We ran DFT (LDA) on ZnIrCrTi (space group F-43m) and found that its total magnetic moment per atom is 0.72 μB/atom.